Computed values

amorphous In-Ga mixed oxide with a molar In-to-Ga ratio of 2:1, O atom (bonded to 1 In and 3 Ga; to 3 Ga without the defect; 3.87 Å from the defect) at an O vacancy holding two H (charge 0; as two H on metals; the missing O was bonded to 2 In and 2 Ga; nearest metals In at 1.9 Å, Ga at 2.1 Å, In at 2.1 Å, Ga at 2.9 Å and Ga at 3.4 Å) by r2SCAN (remark: such values missed their lab check; a learned potential made the glass; includes a lasting rearrangement of the glass) → electric quadrupole coupling constant C_Q of the O-17 nucleus 3.37 MHz, electric-field-gradient (EFG) asymmetry η 0.86
zinc-blende AlAs (F-43m), Ti migration by the interstitial mechanism, path: the lowest for long-range travel, charge +1 by HSE06 (remark: not checked against measurements) → migration barrier 1.97 eV, volume of migration, defined as +∂E_m/∂p 12.0 Å3, dE_m/dε for in-plane biaxial strain, (001) plane (ε > 0 in tension) -59 meV/%, minimum strain derivative of the migration barrier over orientations, uniaxial stress along [110] (tensile strain positive) -45 meV/%, highest change in migration barrier per unit tensile strain over all orientations, uniaxial stress along [110] -13 meV/%
7-cation-layer α-Al2O3(0001) slab (corundum, R-3c) in vacuum, indexing cell 4.8 × 4.8 × 13.0 Å, 2×2 surface supercell, bare faces, 2 Mg-for-Al and 1 O vacancy per 78 Å² cell, centrally placed dopants by LDA on r²SCAN+rVV10 geometries (remark: not checked against measurements) → solution energy (taking up rock-salt MgO and giving off corundum) 1.549 eV per Mg, abs. change in face-to-face E_vac offset (doped vs. undoped) 0.00 eV
diamond cubic Si (Fd-3m), Ge on Si's site next to interstitial F, net spin 1 μB at charge 0 and 0 μB at charge -1, in a metastable form at charge -1 by HSE06 (remark: one charge is never the lowest (negative U); it has rearranged away from the named sites; the pair isn't bound at some charges; one charge would lose its carrier to a band) → generalized coordinate change ΔQ, charge states 0/-1 2.44 amu^½ Å, largest atomic displacement between the 0 and -1 charge states 0.27 Å
orthorhombic ZrSi2 (Cmcm), Mn_Zr defect, Δμ_i ≤ 0 and vacancy E_f ≥ 0 as the only bounds on the rich limits, no limits from other compounds by optB86b-vdW on r²SCAN geometries (remark: not checked against measurements) → solution energy of Mn under Zr-rich conditions, relative to bulk Mn 2.90 eV, solution energy of Mn under Si-rich conditions, relative to bulk Mn 0.89 eV
o-ZrO2 (Pca2₁, polar) with 1.56% of O sites vacant and uncompensated, (001) film, biaxial strain of 0%, Zr32O63 cell, homogeneous reversal via Pbcm in which oxygen passes through the cation planes by r²SCAN+rVV10 → saddle-point volume per cation site 32.82 Å3, theoretical bandgap energy (at the transition state) 1.97 eV
amorphous Ga-Zn oxide (Ga:Zn = 2:1), O atom (neighbours Ga at 1.79 Å (which has 4 O), Ga at 1.82 Å (5 O); 3.53 Å from the defect) at an O vacancy with one H 3.0 Å away (charge -1; as H on metal; the missing O was bonded to 2 Ga and 2 Zn; the metals nearest to the vacant site are Ga at 1.1 Å, Ga at 1.7 Å, Zn at 2.5 Å, Ga at 3.2 Å and Zn at 3.4 Å) by LAK ΔSCF on r²SCAN geometries (remark: not checked against measurements; a learned potential made the glass; metals trap two of the electrons; includes a lasting rearrangement of the glass; without the cell's charged background, about 0.2 eV higher per unit of positive charge) → core-electron binding energy shift ΔCEBE of O 1s from the O mean in the defect-free film -0.97 eV
amorphous In-Ga mixed oxide with a molar In-to-Ga ratio of 3:1, O atom (neighbours Ga at 1.84 Å (which has 4 O), In at 2.16 Å (6 O), In at 2.18 Å (6 O), In at 2.52 Å (6 O)), sample 5, generated by quenching, no defect introduced, smeared by 1 eV, energy axis anchored to the peak position measured for ZnO by r²SCAN with half a core hole (remark: such values missed their lab check; a learned potential made the glass) → onset energy of the oxygen K-edge NEXAFS spectrum at the 0.25 Mb level 532.13 eV, spectral centroid E_c of the oxygen K-edge absorption in the range 528 to 548 eV 538.57 eV, O K-edge XAS peak position (1st of 3 peaks) 534.3 eV, O K-edge XAS peak position (peak 2 of 3) 539.1 eV, O K-edge photoabsorption peak location (no. 3 of 3) 541.4 eV
bare Ru(0001), one impact of a neutral 75 eV Ar atom, incident along the normal, on a line that passes 0.77 Å from Ru at the top and 1.30 Å from Ru 2.0 Å below the top, slab at 0 K by r²SCAN molecular dynamics (remark: not checked against measurements; not converged with the k-mesh; one trajectory, not a mean) → count of broken slab bonds among the remaining atoms after relaxation 28, number of bonds newly made in the slab between the atoms left, after relaxation 20
pristine Co(0001), ordered monolayer of the alcohol C10H5F17O (R-OH → RO* + ½ H2, R = 1H,1H,2H,2H-perfluorodecyl), 2-molecule cell, 3.81 molecules/nm² by BEEF-vdW on rev-vdW-DF2 geometries (remark: this kind of calculation missed its lab check; such changes were mostly too negative) → change in work function after coating (Δφ) 0.47 eV
wurtzite AlN (P63mc), Mg on Al's site next to interstitial H, charge +1, spin 1/2, about Cs symmetry, nucleus: Al with 4 N at 1.87 to 1.91 Å, 1.91 Å from the atom with the most spin, mean of 2 alike by r²SCAN on HSE06 geometries → ²⁷Al quadrupolar coupling constant 4.75 MHz, Voronoi spin population of the atom -0.004 electrons
an O vacancy with added N near the interface of amorphous HfO2 on amorphous SiO2, 1.2 Å into the amorphous HfO2 from interface 1 by HISS (remark: one site in one model; the passivant doesn't stay bonded at the defect; includes a wider rearrangement of the stack; an unsure charge correction; the same calculation in HSE06 missed its lab check) → (+5/+2) charge transition level above the a-HfO2 VBM 2.08 eV
•Ga≡N3 defect near the interface of SiO2 on polar-face Al0.25Ga0.75N, 0.6 Å into the Al0.25Ga0.75N from interface 1, the metal face, (0001), of Al0.25Ga0.75N against SiO2, total charge 0, reaction: among the atoms of Ga• + HCl, a step that breaks Ga-Cl, Ga-H, Ga-O and Cl-H and forms Al-Cl and O-H by LC-ωPBE (remark: one path at one site in one model; not checked against measurements) → E_IS − E(DB⁰) − E(HCl, gas) -0.25 eV, energy of the final state with respect to the neutral dangling bond plus free HCl -1.15 eV
F-43m GaP containing 3.9×10²⁰ cm⁻³ of C_P defects (1.56% of P sites), neutral dopants on a regular lattice, r2SCAN cell of the dopant-free crystal, SOC off by LAK on r²SCAN geometries (remark: not checked against measurements) → E_c(L) − E_CBM in the undoped host 0.229 eV, doping shift ΔE_L − ΔE_c of the CB valley at L relative to the band edge -0.028 eV, conduction valley offset ΔE_Γ from the band edge (undoped host) 0.660 eV, doping-induced shift of the Γ valley relative to the conduction band edge -0.055 eV
amorphous In-Zn mixed oxide with a molar In-to-Zn ratio of 1:1, In atom (bonded to 5 O; 2.76 Å from the defect) at an O vacancy (charge +2; the missing O was bonded to 4 In; nearest metals In at 2.2 Å, In at 2.3 Å, In at 2.4 Å, In at 2.8 Å and Zn at 3.2 Å) by r2SCAN (remark: such values missed their lab check, which had only other elements; a learned potential made the glass; the sign means little, as η is near 1) → ¹¹⁵In quadrupole coupling C_Q (eQV_zz/h) 250 MHz, electric-field-gradient (EFG) asymmetry η 0.91
cleavage of the Si–C bond in SiF3-C(SiH3)3 (model cluster for SiC or SiCO) by aqueous HF2⁻, 3 extra explicit H2O, [etchant] = 1 M, associative pathway by LC-ωPBE-D3(BJ)/SMD//B3LYP-D4 (remark: this method missed its lab check; the change with temperature is unreliable; rough, as its top isn't a saddle) → log10 of the Eyring rate constant per bond (s⁻¹) at 80 °C and 1 M etchant -3.7
α-quartz SiO2 (P3221), Ga on Si's site next to Mg on Si's site, in its lowest form at each charge by DD-r²SCAN (remark: depends on the cell's size; not checked against measurements) → lowest principal elastic dipole moment at charge -1 and E_F = E_v (positive sign: defect expands the lattice) -9.9 eV, intermediate principal value of the force dipole tensor (elastic dipole, positive for dilation of the crystal) in the -1 charge state, E_F at the valence band top 12.2 eV, P_1 in the -1 charge state for E_F = E_v (elastic dipole principal values ordered P_1 ≥ P_2 ≥ P_3, positive for dilatation of the crystal) 16.9 eV
the gas-phase dissociative ionization e⁻ + Cr(CO)5(N2) → Cr(CO)4(N2) + CO⁺ + 2 e⁻ by ωB97M-V//ωB97X-D3(BJ) → thermodynamic threshold energy at 0 K 15.75 eV
monoclinic HfO2 (P21/c), Cd_Hf defect, charge -1, spin 1/2, about C1 symmetry, nucleus: Hf with 7 O at 2.08 to 2.16 Å, 2.08 Å from the atom with the most spin by PBEsol on HSE06 geometries (remark: this charge is never the stable one) → Voronoi spin population of the atom -0.012 electrons
otherwise H-terminated 3C-SiC(001)-(2×1) surface, reaction PH2* → PH* + H* (decomposition of an adsorbed fragment; the group's H moves to a surface Si atom that is bonded to its site) at the two atoms of one dimer (Si-PH2 and bare Si), 1.52 nm² slab cell by r²SCAN+rVV10 (remark: not checked against measurements; the reference surface relaxed to a lower form) → reaction energy (ΔE_rxn) -0.29 eV
C_O-H complex near the a-HfO2/a-InGaZnO4 interface, 3.7 Å from interface 2 on the amorphous InGaZnO4 side by TASK (remark: one site in one model; the glass itself may hold the carrier; the passivant doesn't stay bonded at the defect; includes a wider rearrangement of the stack; its depth differs with its charge; the same calculation in HSE06 missed its lab check) → (+7/+5) charge transition level above the a-InGaZnO4 VBM 1.92 eV, (+5/+3) charge transition level above the a-InGaZnO4 VBM 2.45 eV
hydroxylated rutile SnO2(110), 4.7 OH_t and 4.7 OH_b per nm², O atom (in C2H8NOSn; bonded to H and Sn) of the adsorbed product of the step (O)2Sn(NMe2)2* + H2O → (O)2Sn(NMe2)(OH)* + HNMe2 (earlier: Sn(NMe2)4 binds at O-H and loses NMe2 as HNMe2, then the grafted group loses NMe2 as HNMe2 to another O-H), coverage 0.78 × 10¹⁴ cm⁻² by r²SCAN+rVV10 (remark: one NMe2 had taken a further hydrogen beforehand, which the equation doesn't show; the product may have lower forms) → oxygen–hydrogen bond length 0.96 Å, oxygen–tin bond length 1.97 Å, z coordinate relative to the highest non-hydrogen atom of the slab without adsorbate 2.5 Å
amorphous In-Zn mixed oxide with a molar In-to-Zn ratio of 2:1, O atom (bonded to 2 In and 2 Zn; 3.99 Å from the defect) at interstitial H (charge -1; as a hydroxyl; nearest metals Zn at 2.4 Å, Zn at 2.6 Å, In at 2.7 Å, In at 2.8 Å and In at 2.8 Å) by LAK on r²SCAN geometries (remark: such values missed their lab check; a learned potential made the glass; it may ionize in a larger cell; metals trap two of the electrons, and in HSE06 such forms are almost never as stable as charge +1; the sign means little, as η is near 1) → electric quadrupole coupling constant C_Q of the O-17 nucleus 2.08 MHz
Al8Mo3 (C2/m), interstitial N next to a vacancy of Al, vacancy on the 4i Al site whose nearest neighbor is Al at 2.65 Å, cell with β = 101° by RPBE (remark: not checked against measurements) → defect formation energy relative to the lowest-energy N site at the Al-rich limit where a native defect becomes spontaneous 2.26 eV, defect formation energy relative to the lowest-energy N site at the Mo-rich limit where a native defect becomes spontaneous 1.13 eV, formation energy relative to the most stable N site, at the midpoint of the chemical potential range 1.57 eV